First-principles data

| crystal | case | functional | remark | result |
|---|---|---|---|---|
| substitutional Ti on the Hf site in the TiN(001)/m-HfO₂(010)/TiN(001) metal–insulator–metal stack | distance to the outermost electrode plane 3.3 Å, interface 1, in HfO₂ (monoclinic), coordination 7 O, sheet density 9.4×10¹³ cm⁻² | DFT (PBEsol) | one site in one model; includes another atom's leaving its site; includes a wider rearrangement of the stack; not checked against measurements | formation energy at the electrode's Fermi level (against hcp Ti and hcp Hf) 1.05 eV |
| an O vacancy in a stack of amorphous Al2O3 between Mo(110) electrodes | 3.3 Å from the electrode's outer plane at interface 2, in the amorphous Al2O3, at a site bonded to 3 Al, 8.9×10¹³ per cm² | DFT (r2SCAN) | one site in one model; includes a wider rearrangement of the stack; not checked against measurements | E_form (EF = electrode Fermi level, μ referenced to molecular O₂) 5.88 eV; scavenging energy for moving this site's O to an interstitial site inside the electrode (negative = favourable) 5.13 eV; relocation energy of oxygen from this site to the nearest interface (negative if favorable) 1.99 eV |
| an O vacancy in a stack of amorphous SiO2 between W(110) electrodes with 1.8 more O per nm² | 7.5 Å from the electrode's outer plane at interface 1, in the amorphous SiO2, at a site bonded to 2 Si, 8.8×10¹³ per cm² | DFT (r2SCAN) | one site in one model; includes a wider rearrangement of the stack; not checked against measurements | E_form (EF = electrode Fermi level, μ referenced to molecular O₂) 5.70 eV; scavenging energy for moving this site's O to an interstitial site inside the electrode (negative = favourable) 6.11 eV; relocation energy of oxygen from this site to the nearest interface (negative if favorable) 1.46 eV |
| Al on N's site in a stack of monoclinic ZrO2(010) between TiN(001) electrodes with 5.5 more O per nm² | 2.0 Å from the electrode's outer plane at interface 1, at a site bonded to 5 Ti, 9.2×10¹³ per cm² | LAK | one site in one model; the defect moves or rebonds away from this site; includes another atom's leaving its site; not checked against measurements | formation energy at the electrode's Fermi level (against fcc Al and N2 molecules) -1.91 eV |
| C on O's site in a stack of monoclinic HfO2(010) between W(110) electrodes with 5.6 more O per nm² | 1.5 Å from the electrode's outer plane at interface 1, at a site bonded to 2 Hf + 2 W, 9.4×10¹³ per cm² | DFT (PBEsol) | one site in one model; not checked against measurements | defect formation energy (DFE) at the electrode's EF, w.r.t. C(graphite) and molecular O₂ 4.40 eV |
| interstitial O in a stack of orthorhombic Hf0.5Zr0.5O2 between TiN(111) electrodes with 5.6 more O per nm² | 5.5 Å from the electrode's outer plane at interface 1, in the orthorhombic Hf0.5Zr0.5O2, 6.3×10¹³ per cm² | DFT (r2SCAN) | one site in one model; only one void was searched; not checked against measurements | E_form (EF = electrode Fermi level, μ referenced to molecular O₂) -4.19 eV |